First-principles data

aqueous conversion of [Fe(C2H2N3)(H2O)5]⁺ (octahedral, quintet, ligand bound by 1 ring N) to [Fe(C2H3N3)(OH)(H2O)4]⁺ (octahedral, quintet, ligand bound by 1 ring N, protonated at ring N), balanced by liquid water; ligand, in any protonation state: 1,2,4-triazole by r2SCAN-D4/SMD//B3LYP-D4 with no outer waters (remark: not checked against measurements) => standard Gibbs free energy change at 25 °C 5.0 kJ mol⁻¹
the gas-phase dissociative ionization e⁻ + Rh(CO)(PMe3) → Rh(PMe3)⁺ + CO + 2 e⁻ by r2SCAN-D4//ωB97X-D3(BJ) (remark: not checked against measurements) => thermochemical onset at 0 K 8.13 eV
Si-doped InP (F-43m, 7.3×10²⁰ cm⁻³, 3.7% of In sites substituted), periodically arranged neutral dopants, cell fixed to the undoped r2SCAN+rVV10 one by r2SCAN meta-GGA (remark: the same calculation in HSE06 missed its lab check) => change in optical m* on switching on spin-orbit coupling for the pristine host in the rigid-band approximation (RBA) at the same n-type carrier density 1 %
the reaction SiH3N(CH3)2* → N(CH3)2* + SiH3* on W(110) by r2SCAN+rVV10//rev-vdW-DF2 (remark: not checked against measurements) => reaction energy for separately adsorbed reactants and products -0.21 eV
AlN, point defect Sn_Al, defect charge +1, concentration 1e20 cm⁻³, carrier-phonon scattering not included by r2SCAN + T-matrix and Boltzmann transport (remark: this method missed its lab check on dopants that give free carriers; the defect's scattering is probably a little low) => mean phonon-defect scattering rate τ⁻¹ at a frequency of 2 THz 2.3 ns⁻¹, mean phonon-defect scattering rate τ⁻¹ at a frequency of 3 THz 27 ns⁻¹, mean phonon-defect scattering rate τ⁻¹ at a frequency of 4 THz 340 ns⁻¹, mean phonon-defect scattering rate τ⁻¹ at a frequency of 6 THz 110 ns⁻¹, mean phonon-defect scattering rate τ⁻¹ at a frequency of 8 THz 73 ns⁻¹, mean phonon-defect scattering rate τ⁻¹ at a frequency of 12 THz 68 ns⁻¹
ZnInGaO4 (space group R3m), Ge on In's site, ordered model, charge +1 by r2SCAN meta-GGA => smallest eigenvalue of the on-site force-constant matrix of Ge 17.0 eV/Å², Ge self-force constant in the principal direction of intermediate stiffness 23.1 eV/Å², maximum principal value of the onsite force-constant tensor Φii of the germanium atom 23.1 eV/Å²
amorphous In-Ga-Zn oxide (In:Ga:Zn = 2:3:1), O atom (bonded to 3 Ga; 3.90 Å from the defect) at an O vacancy (charge +2; the missing O was bonded to 1 In and 2 Ga; nearest metals In at 2.2 Å, Ga at 2.2 Å, Ga at 2.3 Å, In at 3.4 Å and Zn at 3.4 Å) by LAK on r2SCAN geometries (remark: such values missed their lab check; a learned potential made the glass) => oxygen-17 quadrupolar coupling C_Q 5.11 MHz
gas-phase dissociative ionization e⁻ + Al(iPr)Cl2 → Al(iPr)Cl + Cl⁺ + 2 e⁻ by r2SCAN-D4//ωB97X-D3(BJ) (remark: not checked against measurements) => thermochemical onset at 0 K 18.01 eV
aqueous cleavage of the Si-Cl bond of Si(SiH3)3-Cl (a cluster model of silicon after a halogen's etch) by HO2⁻ (keeping its O-O bond), plus 3 explicit H2O, etchant conc. 1 M, proceeding associatively on a path other than the lowest found by LC-ωPBE-D3(BJ)/SMD//B3LYP-D4 (remark: this method missed its lab check; rough, as a constrained structure stands in for a saddle) => maximum Gibbs energy rise from the reactants or any minimum to a later transition state at 25 °C 40.5 kJ mol⁻¹
amorphous SiO2 with 4.1 OH per nm², C atom (in a molecule with no bond to the surface; bonded to H, 2 C and Ru; one of 4 alike) of intact adsorbed tricarbonyl(1,3-cyclohexadiene)ruthenium, coverage 0.69 per nm² by r2SCAN ΔSCF on r2SCAN+rVV10 geometries (remark: not checked against measurements; one small patch, and a learned potential made the glass; the surface is metastable, as it has a lower form) => core-level C 1s binding-energy shift (relative to C bonded to H, 2 C and Ru in gaseous Ru(chd)(CO)3, 1.43, 1.51 and 2.22 Å from its heavy neighbours) -0.34 eV, initial-state part of the C 1s shift (relative to C bonded to H, 2 C and Ru in gaseous Ru(chd)(CO)3, 1.43, 1.51 and 2.22 Å from its heavy neighbours) 0.30 eV, final-state (screening) part of the C 1s shift (relative to C bonded to H, 2 C and Ru in gaseous Ru(chd)(CO)3, 1.43, 1.51 and 2.22 Å from its heavy neighbours) -0.64 eV
gaseous AlCl3(OH2)⁺, doublet, cation of: aquatrichloroaluminium by ωB97X-D3(BJ) => shortest distance from the central aluminum atom to a ligand chlorine atom 2.036 Å, longest center-to-ligand Al–Cl distance 2.159 Å, distance between Al and O 1.867 Å, smallest chlorine–aluminum–chlorine angle 76 degrees, largest chlorine–aluminum–chlorine bond angle 129 degrees, θ_min(Cl–Al–O) 105 degrees
NH2/NH-terminated amorphous Si3N4 (4.3 NH2/nm², 4.3 NH/nm²), MoO2Cl2 adsorbed on a full inhibitor layer of methanesulfonic acid (bound by MeSO3H + NH2* → CH3SO3* + NH3; 3.4 per nm²), 1.16 nm² supercell, gas pressure 10 Pa by transition-state theory on HSE06-D3(BJ)//r2SCAN+rVV10 (remark: not checked against measurements; one patch of a glass that a learned potential made; the slab has a lower form; with estimated vibrations) => log10 of the equilibrium fractional coverage by the intact molecule at 400 °C, ignoring reactions -7.0